Ga2InP3 in I-4m2, -2.4% axial strain in the [100] direction
functional: r2SCAN
theoretical energy band gap: 1.55 eV

Mg4CdO5 in I-4m2, +0.8% equibiaxial strain in (001)
functional: B3LYP
theoretical energy band gap: 3.76 eV